Simulation summary

Q: What does HSE06+D3(BJ) give for an O vacancy near the interface of amorphous HfO2 on single-layer WS2 (layer: amorphous HfO2, distance from interface 2: 3.0 Å, bonded atoms: 4 Hf) (remark: one site in one model; one charge is only metastable; this method missed its lab check)?
A: The vertical 0→+1 CTL above the VBM of 1L WS2 is 1.38 eV, the Franck-Condon relaxation energy in charge state +1 after the vertical transition from 0 is 0.99 eV and the mass-weighted distortion ΔQ (+1/0) is 3.7 amu^½ Å.